## Si2N2O, nitrogen recoil atom, sinoite structure, axes c < b < a, bonded to 3 Si, 200-atom cell at 0 K, kicked along [0.71 -0.33 1], 32° from pointing at a bonded neighbour, on a line that passes 0.9 Å from the Si atom 1.4 Å ahead, one trajectory after a recoil of 29.7 eV
r2SCAN molecular dynamics results
elapsed time t at peak PE: 49.8 fs
distance between the recoiling atom and its original site at the time of maximum PE: 4.87 Å
minimum N–N pair separation r_min attained in the simulation box: 2.05 Å
minimum N–O pair separation r_min attained in the simulation box: 1.41 Å
minimum N–Si pair separation r_min attained in the simulation box: 1.23 Å
minimum O–O pair separation r_min attained in the simulation box: 2.31 Å